DFT results

Compound	Case	Functional	Remark	net Bader charge of the rhodium atom in the ground state [e]	Bader charge on Rh in the core-hole state, including the charge of the hole [e]	Difference between the highest and lowest initial-state Rh 3d5/2 shifts of like atoms [eV]
clean (111) surface of rhodium	surface Rh atom (bonded to H and 9 Rh; level with the adsorbate-free surface's top heavy atom; one of 2 alike) beside reacted CH2 (split into CH (on Rh) and H (on Rh)), 1.01 nm⁻² coverage	r2SCAN on r2SCAN+rVV10 geometries	other products may be lower	0.00	-0.12	0.06